Simulation summary

r2SCAN run on HfScSi2 [Amm2, #38] finished: E_f = -0.8 eV atom⁻¹